{"formula": "YIr2O6", "sg": "P-31m", "xc": "HSE06", "volume [Å³/atom]": 12.4}
{"formula": "SrScSbS", "sg": "P4/nmm", "xc": "r2SCAN", "volume [Å³/atom]": 26.4}